P substituting for Sc at the Σ5 (310)[001] symmetric tilt grain boundary in L12 Al3Sc (substituting for Sc 1.6 Å from the boundary plane, one solute atom per 1.06 nm²) was studied in r2SCAN meta-GGA (remark: not checked against measurements; the solute relaxes over 1 Å off that site), where its segregation energy from a substitutional site in bulk Al3Sc (negative if bound) equals -1.07 eV.